DFT results

Formula	Case	Method	Remark	Incorporation energy E_inc (free-gas reference, negative means bound) [eV]	ZPE correction to the solution energy [eV]
a-Sc2O3	one H2 molecule, guest in the most stable position of one cell, its centre 2.01 Å from the nearest atom of the empty glass, nearest guest–host pair H–O at 1.98 Å	r²SCAN+rVV10	not checked against measurements; a learned potential made the glass; for the intact gas, which may also react with the glass	0.41	0.18